DFT results

C-site vacancy in the interface region of SiO2 on a 4H-SiC(1-100) substrate, 0.2 Å into 4H-SiC from interface 2, site bonded to 1 O + 3 Si by r2SCAN meta-GGA (remark: one site in one model; shallow levels aren't counted; the defect moves or rebonds away from this site; includes a wider rearrangement of the stack) → charge state of lowest formation energy for EF from Ev to Ec of 4H-SiC 0.00 e